Nb5B2Sb (I4/mcm) was studied in r2SCAN, where its lightness (L*) equals 77, its a* value equals 0.00, its colour coordinate b* equals 5 and its C* (CIELAB color) equals 5.
Y2ScIr2 (C2/m) was studied in r2SCAN, where its lightness (L*) equals 77, its a* value equals 0.00, its colour coordinate b* equals 4 and its C* (CIELAB color) equals 4.
Within r2SCAN+rVV10, Sb2S (P-3m1) is found to have a lightness (L*) of 79, an a* value of 0.00, a colour coordinate b* of -2 and a C* (CIELAB color) of 2.
TiV5Pd2 (P-4m2) was studied in r2SCAN, where its lightness (L*) equals 85, its a* value equals -1, its colour coordinate b* equals 6 and its C* (CIELAB color) equals 6.
Cu2PS3 (Imm2) was studied in r2SCAN, where its lightness (L*) equals 59, its a* value equals 6, its colour coordinate b* equals -8 and its C* (CIELAB color) equals 9.
Within r2SCAN, Ta2NbAu (Cmmm) is found to have a lightness (L*) of 81, an a* value of 5, a colour coordinate b* of 8 and a C* (CIELAB color) of 9.
Within r2SCAN, YMg2Cu4 (I4/mmm) is found to have a lightness (L*) of 81, an a* value of 10, a colour coordinate b* of 2 and a C* (CIELAB color) of 10.
FrAmS2 (R-3m) was studied in r2SCAN+rVV10, where its lightness (L*) equals 53, its a* value equals 0.00, its colour coordinate b* equals 5 and its C* (CIELAB color) equals 5.